Simulation summary

| crystal | symmetry | method | density [g/cm^3] | ⟨dNN⟩ [Å] | unit-cell parameter a [Å] | average of the 6 shortest interatomic distances from the Te site [Å] | measured |
|---|---|---|---|---|---|---|---|
| rock-salt LaTe | Fm-3m | PBE | 6.493 | 3.242 | 6.484 | 3.242 | density = 6.68 g/cm³ (cubic, theoretical density), a = 6.42 Å (NaCl structure, X-ray powder diffraction) |